{"compound": "TaWS2Se2", "space_group": "Pm, #6", "system": "Cl_Se (site 1 of 4), 1 in 8", "method": "LDA", "density of electronic states g(E) within roughly 0.4 eV on either side of the Fermi level [states/eV per atom]": 0.382}
{"compound": "Ti5Ru6Sb", "space_group": "Immm, #71", "system": "V_Ti[0] (site 3 of 3), 24-atom cell", "method": "HISS", "remark": "doubtful: the average over energy may be far from the value at the Fermi level itself, and can even change the other way", "density of electronic states g(E) within roughly 0.4 eV on either side of the Fermi level [states/eV per atom]": 0.316}
{"compound": "In2BiSbS4", "space_group": "P2/m", "method": "HSE06", "density of electronic states g(E) within roughly 0.4 eV on either side of the Fermi level [states/eV per atom]": 0.138}
{"compound": "Y2Cu4GaAl3", "space_group": "C222, #21", "system": "Si_Al (4-fold site), 1 in 9", "method": "HSE06", "density of electronic states g(E) within roughly 0.4 eV on either side of the Fermi level [states/eV per atom]": 0.387}
{"compound": "Mg3AuN", "space_group": "Pm-3m, #221", "system": "Se_N, 1 in 8", "method": "PBEsol", "density of electronic states g(E) within roughly 0.4 eV on either side of the Fermi level [states/eV per atom]": 0.317}
{"compound": "HfTi3Cr3N7", "space_group": "I4mm", "system": "O substituting for N (site 6 of 7), 14.3% O", "method": "r2SCAN+rVV10", "remark": "not the ground state", "density of electronic states g(E) within roughly 0.4 eV on either side of the Fermi level [states/eV per atom]": 0.372, "spin polarisation of the electronic states near the Fermi level [%]": 15.35, "net spin magnetization integrated over the cell [Bohr magnetons]": 8.688, "max. atomic spin moment ms [Bohr magnetons]": 2.952}
{"compound": "B20 NiSi", "space_group": "P213, #198", "system": "C_Si, 1 in 16", "method": "r2SCAN+SOC", "density of electronic states g(E) within roughly 0.4 eV on either side of the Fermi level [states/eV per atom]": 0.292}
{"compound": "ScZrSi", "space_group": "P4/nmm, #129", "method": "r2SCAN", "density of electronic states g(E) within roughly 0.4 eV on either side of the Fermi level [states/eV per atom]": 0.691}
{"compound": "Y2Pt8P", "space_group": "Cm", "system": "neutral O interstitial, 33-atom cell", "method": "PBEsol", "density of electronic states g(E) within roughly 0.4 eV on either side of the Fermi level [states/eV per atom]": 0.437}
{"compound": "Ni6Zn2C", "space_group": "P4/mmm, #123", "system": "V_Ni[0] (12-fold site), 36-atom cell", "method": "HSE06", "remark": "doubtful: the average over energy may be far from the value at the Fermi level itself, and can even change the other way", "density of electronic states g(E) within roughly 0.4 eV on either side of the Fermi level [states/eV per atom]": 0.283}
{"compound": "MgCu6O8", "space_group": "Fm-3m, #225", "method": "HISS", "density of electronic states g(E) within roughly 0.4 eV on either side of the Fermi level [states/eV per atom]": 0.351}
{"compound": "Sr2Au4Ge3As", "space_group": "C222, #21", "system": "Ga_Ge (4-fold site), 1 in 9", "method": "r2SCAN", "density of electronic states g(E) within roughly 0.4 eV on either side of the Fermi level [states/eV per atom]": 0.366}
{"compound": "B1 TaC", "method": "LDA", "density of electronic states g(E) within roughly 0.4 eV on either side of the Fermi level [states/eV per atom]": 0.319}
{"compound": "TiMoSi", "space_group": "Pnma", "system": "neutral Mo-on-Si antisite, 24-atom cell", "method": "HSE06", "density of electronic states g(E) within roughly 0.4 eV on either side of the Fermi level [states/eV per atom]": 0.438}
{"compound": "Cr4AuGaC2", "space_group": "P-6m2", "system": "neutral C vacancy, 32-atom cell", "method": "HISS", "density of electronic states g(E) within roughly 0.4 eV on either side of the Fermi level [states/eV per atom]": 0.361}
{"compound": "VPt6Pd", "space_group": "P4/mmm, #123", "system": "Vac_Pd[0], 32-atom cell", "method": "PBEsol", "density of electronic states g(E) within roughly 0.4 eV on either side of the Fermi level [states/eV per atom]": 1.079}
{"compound": "Nb2FeB2", "space_group": "P4/mbm, #127", "method": "HSE06", "density of electronic states g(E) within roughly 0.4 eV on either side of the Fermi level [states/eV per atom]": 0.235, "spin polarisation of the electronic states near the Fermi level [%]": -9.66, "max. atomic spin moment ms [Bohr magnetons]": 2.945}
{"compound": "NbW3Ni4Ge4", "space_group": "Pm, #6", "method": "r2SCAN-L", "density of electronic states g(E) within roughly 0.4 eV on either side of the Fermi level [states/eV per atom]": 0.463}
{"compound": "Y6P3TeSe2", "space_group": "P-1, #2", "system": "Cl_P (site 2 of 2), 1 in 9", "method": "HSE06", "density of electronic states g(E) within roughly 0.4 eV on either side of the Fermi level [states/eV per atom]": 0.290}
{"compound": "ScCoZn", "space_group": "P31m, #157", "method": "optPBE-vdW", "density of electronic states g(E) within roughly 0.4 eV on either side of the Fermi level [states/eV per atom]": 0.749}
{"compound": "Ta2WMoS8", "space_group": "P-6m2, #187", "system": "Sb_S (site 2 of 4), 12.5% Sb", "method": "HSE06+D3(BJ)", "density of electronic states g(E) within roughly 0.4 eV on either side of the Fermi level [states/eV per atom]": 0.336}
{"compound": "TaW", "space_group": "P-1, #2", "system": "Mo_Ta (site 3 of 4), 1 in 16", "method": "GAM", "density of electronic states g(E) within roughly 0.4 eV on either side of the Fermi level [states/eV per atom]": 0.718}
{"compound": "MnPt5P", "space_group": "P4/mmm", "system": "neutral Mn vacancy, 28-atom cell", "method": "AM05", "density of electronic states g(E) within roughly 0.4 eV on either side of the Fermi level [states/eV per atom]": 0.602, "spin polarisation of the electronic states near the Fermi level [%]": 27.31, "net spin magnetization integrated over the cell [Bohr magnetons]": 12.78, "max. atomic spin moment ms [Bohr magnetons]": 3.830}
{"compound": "Pd2Au2Al", "space_group": "I4/mmm, #139", "system": "Sn_Al, 1 in 5", "method": "r2SCAN+D3(BJ)", "density of electronic states g(E) within roughly 0.4 eV on either side of the Fermi level [states/eV per atom]": 0.300}